DFT results

r²SCAN predicts that Bi2O(SO4)2 (P-1) has a first-neighbor distance r(S–O) of 1.45 Å and a first-neighbor distance r(Bi–O) of 2.09 Å. HSE06 gives interstitial lithium (Li(i)) in KH (Fm-3m) a trap level Et − Ev (+/0) of 4.36 eV and a trap depth Ec − Et (+/0) of 0.14 eV. r²SCAN gives a Ba2Cu2ThS5(001) slab (C2/m) (S termination above Th, from the bulk band edges) an IP of 4.41 eV. r²SCAN predicts that a MgNi2O4(001) slab (I41/a) (2 O termination above 2 Ni, from the bulk band edges) has an IP of 5.99 eV.